Simulation summary

dehydrated amorphous SiO2 surface exposing strained silicon atoms and bearing 1.4 free OH groups per square nanometer, C atom (bonded to 3 H and C; one of 4 alike) of intact adsorbed Zr(NEtMe)4, at a coverage of 0.69/nm²
functional: r2SCAN ΔSCF on r2SCAN+rVV10 geometries
remark: not checked against measurements; one small patch, and a learned potential made the glass; the surface is metastable, as it has a lower form; at best metastable, as a reacted form is lower
C 1s core-level shift (CLS) relative to C bonded to 3 H and C in gas-phase Zr(NEtMe)4: 0.08 eV
initial-state part of the C 1s shift (relative to C bonded to 3 H and C in gaseous Zr(NEtMe)4): 0.77 eV
final-state (screening) part of the C 1s shift (relative to C bonded to 3 H and C in gaseous Zr(NEtMe)4): -0.69 eV

hydroxylated wurtzite ZnO(0001), with 5.6 bridging OH per nm², C atom (in CH3Zn; bonded to 3 H and Zn) of the adsorbed product of the step O-H* + ZnMe2 → O-ZnMe* + CH4, coverage 0.92 per nm²
functional: PBEsol ΔSCF on r2SCAN+rVV10 geometries
remark: not checked against measurements; the slab has an unscreened polarization field; the product may have lower forms
core-level C 1s binding-energy shift (relative to C bonded to 3 H and Zn in gaseous ZnMe2): -2.47 eV

bare (11-20) face of 4H-SiC, C atom (in C2H5Zn; bonded to 2 H, C and Zn, and to Si of the surface) of reacted ZnEt2 (split into C2H5Zn (on C and Si) and C2H5 (on Si)), at a coverage of 0.93/nm²
functional: r2SCAN ΔSCF on r2SCAN+rVV10 geometries
remark: not checked against measurements; other products may be lower
C 1s core-level shift vs. C bonded to 2 H, C and Zn in gas-phase ZnEt2: 0.52 eV
initial-state C 1s CLS relative to C bonded to 2 H, C and Zn in gas-phase DEZn: 2.46 eV
final-state (screening) part of the C 1s shift (relative to C bonded to 2 H, C and Zn in gaseous ZnEt2): -1.94 eV

pristine Ru(0001), C atom (bonded to H and 2 C; one of 2 alike) of intact adsorbed PhSH, at a coverage of 0.99/nm²
functional: RPBE ΔSCF on r2SCAN+rVV10 geometries
remark: not checked against measurements; at best metastable, as a reacted form is lower
core-level C 1s binding-energy shift (relative to C bonded to H and 2 C in gaseous PhSH, a mean over 2 such atoms, after adding the adsorbate-free surface's work function): -0.69 eV

clean MgO(100), C atom (bonded to N and 3 C; one of 2 alike) of intact adsorbed SiH2(NHtBu)2, at a coverage of 0.71/nm²
functional: HSE06 ΔSCF on r2SCAN+rVV10 geometries
remark: not checked against measurements
core-level C 1s binding-energy shift (relative to C bonded to N and 3 C in gaseous SiH2(NHtBu)2): -0.85 eV

hydroxylated monoclinic HfO2(-111) surface (2.3 terminal OH/nm², 2.3 bridging OH/nm²), C atom (in C6H18HfN3; bonded to 3 H and N; one of 6 alike) of reacted Hf(NMe2)4 (split into C6H18HfN3 (on Hf and O) and C2H7N (with H from the slab, with no bond to the surface)), at a coverage of 0.76/nm²
functional: HSE06 ΔSCF on r2SCAN+rVV10 geometries
remark: not checked against measurements; other products may be lower
C 1s binding-energy shift relative to gas-phase Hf(NMe2)4 (C bonded to 3 H and N), averaged over 8 atoms of this kind: -0.28 eV

(-111)-oriented monoclinic ZrO2 after surface hydroxylation (4.5 × 10¹⁴ OH/cm² in bridging sites), C atom (bonded to H, 2 C and Zr; one of 2 alike) of intact adsorbed ZrCp(NMe2)3, at a coverage of 0.75/nm²
functional: r2SCAN ΔSCF on r2SCAN+rVV10 geometries
remark: not checked against measurements; partly dissociated, with a bond stretched by over 18%; a bond of the surface opens
core-level C 1s binding-energy shift relative to C bonded to H, 2 C and Zr in gaseous ZrCp(NMe2)3: -1.54 eV
initial-state part of the C 1s shift (relative to C bonded to H, 2 C and Zr in gaseous ZrCp(NMe2)3): -0.55 eV
final-state (screening) part of the C 1s shift (relative to C bonded to H, 2 C and Zr in gaseous ZrCp(NMe2)3): -0.99 eV

hydroxylated bixbyite In2O3(111) substrate with 3.4 × 10¹⁴ bridging OH groups/cm², C atom (in C2H6In; bonded to 3 H and In; C-In 2.17 Å) of the adsorbed product of the step O-H* + InMe3 → O-InMe2* + CH4, at a coverage of 0.56/nm²
functional: PBEsol ΔSCF on r2SCAN+rVV10 geometries
remark: not checked against measurements; the product may have lower forms
ΔBE(C 1s) vs. C bonded to 3 H and In in InMe3(g): -1.04 eV

clean AlN(10-10), C atom (bonded to O and Mo, and to N of the surface; C-O 1.33 Å, C-Mo 2.22 Å, C-surface N 1.35 Å) of intact adsorbed Mo(CO)6, at a coverage of 1.08/nm²
functional: HSE06 ΔSCF on r2SCAN+rVV10 geometries
remark: not checked against measurements; a bond of the surface opens; less sure, as electrons probably drifted into a level that the hole pulls down
core-level C 1s binding-energy shift relative to C bonded to O and Mo in gaseous hexacarbonylmolybdenum: -2.66 eV

atomistic model 2 of SiO2 on the basal planes of 4H-SiC, C atom (bonded to 1 H at 1.09 Å, 1 C at 1.68 Å and 2 Si at 1.86 Å; 0.5 Å from the defect's centre; 0.1 Å into the amorphous SiO2 from the interface at the Si face (0001) of 4H-SiC) at a C dangling bond (backed by three Si, a C adatom over a second-layer C) with added H (charge +2; 0.5 Å into the amorphous SiO2 from the interface at the Si face (0001) of 4H-SiC) in a stack
functional: r2SCAN ΔSCF on HSE06 geometries
remark: atoms' shifts narrowly missed their lab check; one small model of the interface; the defect has rebonded away from its first site; includes this model's interface dipole
C 1s binding energy shift with respect to the average in the interior of defect-free 4H-SiC: 2.75 eV

bare β-Si3N4(0001), C atom (bonded to 2 H, N and C; one of 6 alike) of intact adsorbed Ta(NtBu)(NEt2)3, coverage 0.67 per nm²
functional: HSE06 ΔSCF on r2SCAN+rVV10 geometries
remark: not checked against measurements; the surface is metastable, as it has a lower form
core-level C 1s binding-energy shift (relative to C bonded to 2 H, N and C in gaseous Ta(NtBu)(NEt2)3, a mean over 6 such atoms): 0.84 eV

hydroxylated α-Al2O3(1-102) surface with 4.1 terminal and 4.1 bridging OH groups per nm², C atom (bonded to H and 2 C; 3.2 Å above the adsorbate-free surface's top heavy atom) of intact adsorbed pyridine, at a coverage of 0.82/nm²
functional: HSE06 ΔSCF on r2SCAN+rVV10 geometries
remark: not checked against measurements
core-level C 1s binding-energy shift (relative to C bonded to H and 2 C in gaseous pyridine, 1.39 and 1.39 Å from its heavy neighbours): -0.34 eV

O-terminated TiN(111) (1 ML of O on the sites of the next N layer, with H on one third of the O atoms), C atom (in C4H12N, which has no bond to the surface; bonded to 2 H and 2 C; one of 2 alike) of reacted BuNH2 (turned into C4H12N (with H from the slab, with no bond to the surface)), at a coverage of 1.08/nm²
functional: PBEsol ΔSCF on r2SCAN+rVV10 geometries
remark: not checked against measurements; an idealized termination; other products may be lower; the hole is probably overscreened in this small cell; a charge-transfer final state, so the main line may lie higher
core-level C 1s binding-energy shift (relative to C bonded to 2 H and 2 C in gaseous BuNH2, a mean over 2 such atoms, after adding the adsorbate-free surface's work function): -0.48 eV

hydroxylated (001) face of anatase-phase TiO2 bearing 4.7 terminal OH groups per square nanometer, C atom (bonded to N and 2 C; C-N 1.35 Å, C-C 1.40 to 1.41 Å) of intact adsorbed benzotriazole, at a coverage of 0.78/nm²
functional: r2SCAN ΔSCF on r2SCAN+rVV10 geometries
remark: not checked against measurements; the real surface's full reconstruction is left out
core-level C 1s binding-energy shift (relative to C bonded to N and 2 C in gaseous benzotriazole, 1.36, 1.39 and 1.41 Å from its heavy neighbours): -0.07 eV
initial-state part of the C 1s shift (relative to C bonded to N and 2 C in gaseous benzotriazole, 1.36, 1.39 and 1.41 Å from its heavy neighbours): 1.05 eV
final-state (screening) part of the C 1s shift (relative to C bonded to N and 2 C in gaseous benzotriazole, 1.36, 1.39 and 1.41 Å from its heavy neighbours): -1.12 eV

unpassivated silicon (100) in the p(2×2) tilted-dimer structure, C atom (in C5H5; bonded to H and 2 C, and to Si of the surface; one of 2 alike) of the adsorbed product of the step MgCp2 → Mg(C5H5)* + C5H5*, at a coverage of 0.85/nm²
functional: PBEsol ΔSCF on r2SCAN+rVV10 geometries
remark: not checked against measurements; the product may have lower forms; less sure, as electrons probably drifted into a level that the hole pulls down
ΔEB(C 1s) relative to C bound to H, 2 C and Mg in the free Mg(C5H5)2 molecule: -0.13 eV

Ge(100)-(2×1), with one OH and one H on each dimer, and every OH on the same side of the row, C atom (in C2H5Zn; bonded to 3 H and C) of reacted ZnEt2 (split into C2H6OZn (with OH from the slab, on O) and C2H5 (on Ge)), coverage 0.78 per nm²
functional: PBEsol ΔSCF on r2SCAN+rVV10 geometries
remark: not checked against measurements; other products may be lower
core-level C 1s binding-energy shift relative to C bonded to 3 H and C in gaseous ZnEt2: -1.34 eV

pristine Cu(111), C atom (bonded to 2 H and 2 C; one of 2 alike) of intact adsorbed 3-hexyne, at a coverage of 0.67/nm²
functional: r2SCAN ΔSCF on r2SCAN+rVV10 geometries
remark: not checked against measurements
core-level C 1s binding-energy shift (relative to C bonded to 2 H and 2 C in gaseous hexyne, after adding the adsorbate-free surface's work function): -1.82 eV
initial-state part of the C 1s shift (relative to C bonded to 2 H and 2 C in gaseous hexyne, after adding the adsorbate-free surface's work function): 0.63 eV
final-state (screening) part of the C 1s shift (relative to C bonded to 2 H and 2 C in gaseous hexyne, after adding the adsorbate-free surface's work function): -2.45 eV

a-Ta2O5 (4.7 OH/nm²), C atom (in C8H20N2OTa; bonded to 3 H and C; C-C 1.53 Å; one of 4 alike) of the adsorbed product of the step O-Ta(NtBu)(NEt2)2* + H2O → O-Ta(NtBu)(NEt2)(OH)* + HNEt2 (earlier: Ta(NtBu)(NEt2)3 binds at O-H and loses NEt2 as HNEt2), at a coverage of 0.79/nm²
functional: r2SCAN ΔSCF on r2SCAN+rVV10 geometries
remark: not checked against measurements; one small patch, and a learned potential made the glass; the surface is metastable, as it has a lower form; the product may have lower forms
core-level C 1s binding-energy shift (relative to C bonded to 3 H and C in gaseous Ta(NtBu)(NEt2)3, C-C 1.53 Å): -0.78 eV
initial-state part of the C 1s shift (relative to C bonded to 3 H and C in gaseous Ta(NtBu)(NEt2)3, C-C 1.53 Å): 0.21 eV
final-state (screening) part of the C 1s shift (relative to C bonded to 3 H and C in gaseous Ta(NtBu)(NEt2)3, C-C 1.53 Å): -0.99 eV

bare Ir(111), C atom (in C2H6N; bonded to 3 H and N; one of 2 alike) of reacted ZrCp(NMe2)3 (split into C9H17N2Zr (on Ir) and C2H6N (on Ir)), coverage 0.98 per nm²
functional: PBEsol ΔSCF on r2SCAN+rVV10 geometries
remark: not checked against measurements; other products may be lower
C 1s binding energy plus the adsorbate-free surface's work function, minus the 1s binding energy of C bonded to 3 H and N in gas-phase ZrCp(NMe2)3: -0.11 eV

clean InP(110), C atom (in C2H6In; bonded to 3 H and In; C-In 2.17 Å) of reacted InMe3 (split into C2H6In (on In and P) and CH3 (on P)), at a coverage of 0.68/nm²
functional: PBEsol ΔSCF on r2SCAN+rVV10 geometries
remark: not checked against measurements; other products may be lower
ΔBE(C 1s) vs. C bonded to 3 H and In in InMe3(g): -1.36 eV

bare Mo(110), C atom (bonded to H, 2 C and Mo, and to Mo of the surface; one of 2 alike) of intact adsorbed Mo(C6H6)2, coverage 0.89 per nm²
functional: PBEsol ΔSCF on r2SCAN+rVV10 geometries
remark: not checked against measurements; partly dissociated, with a bond stretched by over 18%
core-level C 1s binding-energy shift (relative to C bonded to H, 2 C and Mo in gaseous Mo(C6H6)2, after adding the adsorbate-free surface's work function): -0.86 eV

clean GaN(10-10), C atom (in C5H7O2; bonded to O and 2 C; one of 2 alike) of reacted acetylacetone (enol) (split into C5H7O2 (on Ga) and H (on N)), at a coverage of 1.01/nm²
functional: r2SCAN ΔSCF on r2SCAN+rVV10 geometries
remark: not checked against measurements; other products may be lower; less sure, as electrons probably drifted into a level that the hole pulls down
core-level C 1s binding-energy shift relative to C bonded to O and 2 C in gaseous Hacac, C-O 1.25 Å, C-C 1.43 to 1.50 Å: -0.95 eV
final-state (screening) part of the C 1s shift (relative to C bonded to O and 2 C in gaseous Hacac, C-O 1.25 Å, C-C 1.43 to 1.50 Å): -1.74 eV

hydroxylated rutile SnO2(110), with 4.7 terminal OH and 4.7 bridging OH per nm², C atom (in C2H5Ga; bonded to 2 H, C and Ga) of the adsorbed product of the step O-H* + O-GaEt2* → (O)2GaEt* + C2H6 (earlier: GaEt3 binds at O-H and loses Et as C2H6), coverage 0.78 per nm²
functional: r2SCAN ΔSCF on r2SCAN+rVV10 geometries
remark: not checked against measurements; the product may have lower forms
CLS of C 1s relative to C bonded to 2 H, C and Ga in triethylgallium vapour: -0.39 eV
initial-state C 1s shift relative to C bonded to 2 H, C and Ga in triethylgallium vapour: 0.69 eV
final-state (screening) part of the C 1s shift (relative to C bonded to 2 H, C and Ga in gaseous GaEt3): -1.08 eV

clean RuAl(110), C atom (bonded to 3 H and N; one of 4 alike) of intact adsorbed SiMe2(NMe2)2, at a coverage of 1.00/nm²
functional: r2SCAN ΔSCF on r2SCAN+rVV10 geometries
remark: not checked against measurements; the hole is probably overscreened in this small cell
vacuum-referenced C 1s binding-energy shift (work function of the adsorbate-free surface added) vs. gas-phase SiMe2(NMe2)2 (C bonded to 3 H and N): -0.38 eV